{"formula": "Fe6Al5Ga3", "sg": "Pm, monoclinic", "xc": "GGA-PBEsol", "magnetic moment [μB per atom]": 0.6}
{"formula": "Mg3HfTi2Ag6", "sg": "Cmmm, orthorhombic", "xc": "GGA-PBEsol", "magnetic moment [μB per atom]": 0.1}
{"formula": "VSn2", "sg": "P6_222, hexagonal", "xc": "BEEF-vdW", "magnetic moment [μB per atom]": 0.3}
{"formula": "MnReIr8", "sg": "P4/m", "case": "spins parallel", "xc": "r²SCAN", "magnetic moment [μB per atom]": 0.3}
{"formula": "BaFe4InO7", "sg": "F-43m, cubic", "xc": "rMS-RPBEl", "remark": "not the ground state", "magnetic moment [μB per atom]": 1.3}
{"formula": "MnCr3Te4", "sg": "P-42m, tetragonal", "xc": "GGA-PBEsol", "magnetic moment [μB per atom]": 0.1}
{"formula": "γ-Ni2SiO4", "case": "(001)-plane biaxial strain: +3%", "xc": "TASK", "magnetic moment [μB per atom]": 0.6}
{"formula": "Ru3Al2Co7", "sg": "P3m1, trigonal", "xc": "GGA-PBEsol", "remark": "doubtful", "magnetic moment [μB per atom]": 0.6}
{"formula": "Mn2Fe3Ni5", "sg": "P4/mmm", "xc": "GGA-PBEsol", "magnetic moment [μB per atom]": 1.3}
{"formula": "Ni6CuGe", "sg": "P-6m2, hexagonal", "case": "+3% axial strain in the [1-100] direction", "xc": "r²SCAN", "magnetic moment [μB per atom]": 0.3}
{"formula": "PtNi4Zn", "sg": "Cmmm, orthorhombic", "case": "antiferromagnetic order between adjacent (001) planes", "xc": "r²SCAN", "magnetic moment [μB per atom]": 0.0}
{"formula": "Ni2AgCu2", "sg": "I4mm, tetragonal", "xc": "r²SCAN", "magnetic moment [μB per atom]": 0.3}
{"formula": "Pb2MnWO6", "sg": "P2_1/c, monoclinic", "xc": "r²SCAN", "remark": "not the ground state", "magnetic moment [μB per atom]": 0.5}
{"formula": "Ag2VGaO4", "sg": "C2/m", "xc": "r²SCAN", "magnetic moment [μB per atom]": 0.0}
{"formula": "TiWCo5RuAl4", "sg": "Pmmm", "xc": "r²SCAN", "magnetic moment [μB per atom]": 0.2}
{"formula": "Ni4In", "sg": "Imma, orthorhombic", "xc": "PBEsol+SOC", "magnetic moment [μB per atom]": 0.2}